low-density amorphous structure of InGaZnO4 at 5.24 grams per cubic centimetre, In atom (bonded to 6 O at 2.11 to 2.28 Å), pristine structure from quench run 8
functional: DFT-r2SCAN
remark: such values missed their lab check, which had only other elements; a learned potential made the glass
nuclear quadrupole interaction constant C_Q(¹¹⁵In): -149 MHz
quadrupolar asymmetry parameter ηQ: 0.25